At the PBE level, Ni3Pt in P-6m2 shows a formation energy per atom of 0.05 eV atom⁻¹.
At the PBEsol level, HfTiSi4 in Amm2 shows a formation energy per atom of -0.67 eV atom⁻¹.
According to LDA, AuIn2Bi2 in I4mm has a formation energy per atom of 0.02 eV atom⁻¹.
At the PBE level, ScTaO₄ in P4̄m2 shows a formation energy per atom of -3.05 eV atom⁻¹.
According to vdW-DF2, Ga3P2As in I-4m2 has a formation energy per atom of -0.38 eV atom⁻¹.
At the PBEsol level, Zr2SiGe in Pmmm (remark: doubtful: it includes the strain energy of another functional's geometry) shows a formation energy per atom of -0.65 eV atom⁻¹.
At the PBEsol level, SnZr₂O₆ in C2 shows a formation energy per atom of -2.54 eV atom⁻¹.
At the PBEsol level, InGaSb₂ in C222 shows a formation energy per atom of 0.02 eV atom⁻¹.
According to PW91, Pt2GeSi in Pmn21 (remark: doubtful: it includes the strain energy of another functional's geometry) has a formation energy per atom of -0.54 eV atom⁻¹.
According to SevenNet-l3i5+D3(BJ) (machine-learned potential), Cd₂AsI in R3m has a formation energy per atom of -0.29 eV atom⁻¹.
According to vdW-DF2, In₃AlN₃As in Pm (remark: doubtful: it includes the strain energy of another functional's geometry) has a formation energy per atom of -0.10 eV atom⁻¹.
At the SevenNet-l3i5+D3(BJ) (machine-learned potential) level, Cs3NiCl5 in I4/mcm shows a formation energy per atom of -1.64 eV atom⁻¹.